DFT results

Formula & Space group & Functional & Polycrystalline transverse sound velocity [km/s] & Elastic Debye temperature θ$_D$ [K] \\
\hline
Li$_2$H$_4$O$_2$BrCl & P2$_1$/m & PBEsol & 2.598 & 381.0 \\
Pb$_6$Te$_2$SeS$_3$ & C2/m & PET-OMAD-S (machine-learned potential) & 1.655 & 179.8 \\
Si$_3$SnC$_2$ & P321 & LDA & 4.798 & 653.4 \\
Th3Co3SnPb2 & Amm2 & PET-OMat-S (machine-learned potential) & 1.879 & 223.6 \\
In$_3$Al$_3$AsP$_2$Bi$_3$ & Cm & r²SCAN+rVV10 & 2.171 & 235.0 \\
AlGa2InO6 & R3 & MACE-MPA-0 (machine-learned potential) & 3.745 & 571.5 \\
Mg$_3$ZnSnSiO$_8$ & R3m & PBEsol & 3.888 & 591.4 \\
Au$_2$Ag$_5$PdIn$_2$ & Pm & SevenNet-l3i5 (machine-learned potential) & 1.036 & 131.7 \\
Co$_3$Cu & Pm$\bar{3}$m & MEAM (force field) & 3.018 & 446.4 \\
LuSc$_2$TaO$_7$ & C222$_1$ & MACE-MPA-0 (machine-learned potential) & 3.568 & 515.8 \\
ZnCuRh$_4$O$_8$ & F$\bar{4}$3m & MACE-MPA-0 (machine-learned potential) & 2.432 & 362.2 \\
Ga$_2$Al$_2$Se$_3$S$_3$ & Cm & PET-OMAD-S (machine-learned potential) & 2.623 & 319.0 \\
Ga$_4$SbP$_3$ & P$\bar{4}$3m & PBEsol & 3.117 & 367.4 \\
La$_2$ScS$_3$ & Immm & SevenNet-l3i5 (machine-learned potential) & 2.572 & 303.2 \\
TaNb$_2$N$_5$ & Cmc2$_1$ & MACE-MPA-0 (machine-learned potential) & 3.025 & 429.9 \\
Sc$_3$In$_2$Ga$_3$BAl$_3$N$_{12}$ & P3 & PET-OMat-S (machine-learned potential) & 3.993 & 576.6 \\